PBEsol on r2SCAN geometries predicts that one impact of a neutral 50 eV Ar atom on initially clean Si(100)-p(2×2) buckled-dimer surface with F at a coverage of 13.5 × 10¹⁴ cm⁻² (incident at 75° from the normal, on a line that passes 1.42 Å from F 0.9 Å above the top and 1.69 Å from F 0.3 Å above the top, slab at 0 K, at the moment of the greatest force on the projectile) (remark: not checked against measurements; one trajectory, not a mean) has a potential energy (relative to the slab at rest and the projectile far away) of 3.92 eV.
r2SCAN+rVV10 gives a vacancy of Al paired with O in place of N at the 180° domain wall on (10-10) in wurtzite AlN (the zigzag inversion boundary IDB*, charge -2, defect at (0.333, 0.667, 0) and (-0.333, 0.333, 0) of the non-polar parent's cell, one defect per 93 Å² of wall, wall moving held flat) (remark: not checked against measurements) a barrier for the same area of wall without the defect of 3.109 eV.
PBEsol ΔSCF on r2SCAN+rVV10 geometries gives a C atom (bonded to 3 H and O) of intact adsorbed MeOH on bare Rh(111) (coverage 1.01 per nm²) (remark: not checked against measurements) a core-level C 1s binding-energy shift (relative to C bonded to 3 H and O in gaseous MeOH, after adding the adsorbate-free surface's work function) of -1.26 eV.
r2SCAN + Kubo-Greenwood on PBEsol geometries predicts that sulfur atoms randomly occupying nitrogen lattice sites in ditantalum nitride (P-3m1) (c = 12.1/100 per lattice site, or 36% relative to N sites only, static ions, directional average) (remark: not checked against measurements) has a residual resistivity of 69.5 μΩ cm and a residual resistivity per defect concentration of 5.7 μΩ cm per % of sites.
rev-vdW-DF2//r2SCAN+rVV10 gives the reaction [C5H7O2]* + WCl5 → Cl* + [C5H7O2]WCl4* at a full inhibitor layer of acetylacetone (enol) (bound by Hacac → C5H7O2* + ½ H2; 2.7 per nm²) on W(110) (clean surface) (1.48 nm² supercell) (remark: not checked against measurements; from a constrained structure, not a true saddle; the adsorbed precursor is ionized, so this holds only at about one per cell; the top may be a constrained point on the way into the layer) an activation barrier (from the adsorbed state) of 1.00 eV.
harmonic transition-state theory on r2SCAN+rVV10//rev-vdW-DF2 gives the elementary step CHOH* + * → COH* + H* on CoSi2(111) with Si termination (remark: the same calculation in rev-vdW-DF2 missed its lab check on barriers) a log10 of the forward rate constant in s⁻¹ (200 °C) of 1.6, a log10 of the forward rate constant in s⁻¹ (300 °C) of 3.6, a log10 of the forward rate constant in s⁻¹ (400 °C) of 4.9 and a log10 of the backward rate constant in s⁻¹ (300 °C, per site at unit coverages) of 4.9.
DFT-r2SCAN gives a V_O filled by one H in amorphous In-Zn-O, In:Zn = 2:1 (net charge +1, bond lengths: H-Zn 1.62 Å, H-In 2.13/2.23 Å, closest H-O contact: 2.49 Å) (remark: a learned potential made the glass; this method's wavenumbers just missed their lab check) a highest harmonic wavenumber of H of 1624 cm-1 and a Bader charge of H of -0.48 e.
transition-state theory on r2SCAN+rVV10 predicts that an isolated Ru adatom on Ta(110) with 25% Pt in the top layer (remark: not checked against measurements; the added element's arrangement is assumed) has a rate per path of hopping in the easiest direction (25 °C) of 2.6e-07 s⁻¹, a rate per path of hopping in the easiest direction (100 °C) of 0.0017 s⁻¹, a rate per path of hopping in the easiest direction (250 °C) of 37 s⁻¹ and a rate per path of hopping in the easiest direction (400 °C) of 9600 s⁻¹.
a mean-field microkinetic model on r2SCAN+rVV10//rev-vdW-DF2 (worse than guessing on published processes) gives thermal ALD of CuAl2 on Al-terminated θ-CuAl2(001) from [CuI]3, then Al(CH3)2Cl, then H2 (doses: 10 Pa for 2 s then 100 Pa for 10 s then 100 Pa for 10 s, with 5 s purges) (remark: this model missed its lab check; growth from the precursor alone may be false; saturation is unsure, as dense layers rebuild the surface; self-limited growth, off the film's composition) a net Al growth per cycle (100 °C) of 0.017 atoms/nm² and a net Cu growth per cycle (100 °C) of 2.2 atoms/nm².
DFT-r2SCAN gives interstitial O at the asymmetric 52.2° grain boundary (3 -4 0)/(2 -11 10) (Σ75) in fcc Ir (site ranked 2 of 132 from the most stable by a learned potential, 0.9 solute atoms per nm²) a shortest O-Ir distance of 1.94 Å, a Bader charge of the O solute of -0.89 e and a Voronoi volume of the O solute of 13.2 Å³.
one-shot HSE06 on r2SCAN+rVV10 orbitals and geometries predicts that a Pca2_1 HfO2 (101) slab in vacuum (8 cation layers) (polar axis ∥ c, biaxial strain ε = +3%, uncapped) (remark: not checked against measurements; includes the effect of the field from its faces' net charge; it may have no barrier to the lower form; only metastable) has an excess energy per surface area (mean of both faces, relative to the equally strained crystal) of 1.712 J/m² and an energy relative to the bulk monoclinic (P21/c) phase without strain of 649.4 meV per cation.
DFT-r2SCAN gives a Zn atom (bonded to 4 O; 3.18 Å from the defect) at interstitial H (charge +1; as a hydroxyl; nearest metals Zn at 2.6 Å, In at 2.6 Å, In at 2.8 Å, Zn at 2.8 Å and Ga at 3.0 Å) in In-Ga-Zn oxide (amorphous, 1:1:2 metal atomic ratio) (remark: such values missed their lab check; a learned potential made the glass) a quadrupole coupling C_Q of ⁶⁷Zn of 27.0 MHz and a field-gradient asymmetry η of 0.55.